compound; space group; theory; V/N [Å³ per atom]
FrK2CrO4; No. 121; r²SCAN+U; 20.2
YbMn2As2; No. 164; DFT (r2SCAN); 20.7
Y2Nb2GeSi; P4mm; DFT (r2SCAN); 21.0
Ca2Cu2Sn3; No. 63; DFT (r2SCAN); 23.1
Fe2ZrSi; No. 225; DFT (r2SCAN); 12.8
CeAsOSe2; P21/m; DFT (r2SCAN); 22.3
CoPt2Cu; No. 65; DFT (r2SCAN); 13.5
Ir2CuSn; No. 225; DFT (r2SCAN); 14.9
Sr2Pt4CuSb3; P-4m2; DFT (r2SCAN); 22.1
LaPd2Cu3; No. 65; DFT (r2SCAN); 16.5
CaMg4Au; No. 51; DFT (r2SCAN); 24.1
AgBC4N4; No. 215; DFT (r2SCAN); 18.9
V6RuIr5; No. 65; DFT (r2SCAN); 13.7
La2Pd6B; No. 164; DFT (r2SCAN); 17.7
CaGe3Cl8; No. 8; r²SCAN+rVV10; 29.6
Ag6Zn3In; P21/m; DFT (r2SCAN); 16.7
SrPtP; No. 198; DFT (r2SCAN); 21.8
KRaAsS4; No. 11; r²SCAN+rVV10; 29.4
CoSn; No. 12; DFT (r2SCAN); 16.5
Mg4Pd5Sn4; No. 160; DFT (r2SCAN); 19.6
Pt2BiTe; No. 164; r²SCAN+rVV10; 23.5
MgTi2O2(PO4)2; No. 43; DFT (r2SCAN); 11.8
Ca3Ag2Au9; No. 71; DFT (r2SCAN); 21.1
ScCoCuIn; No. 216; DFT (r2SCAN); 16.0
Y3Mg3Pd2Au; P-62m; DFT (r2SCAN); 22.0
Y4GaC2S; No. 187; DFT (r2SCAN); 20.5
NbCuZn; No. 11; DFT (r2SCAN); 14.5
Pd3Au2In2; No. 12; DFT (r2SCAN); 17.2
Y2Ti2Ge2N; No. 139; DFT (r2SCAN); 18.3
Sr2NiPt3Sb4; No. 115; DFT (r2SCAN); 22.9
MoCo3Ga2; No. 123; DFT (r2SCAN); 12.2
LaCu2Sb2; No. 63; DFT (r2SCAN); 22.4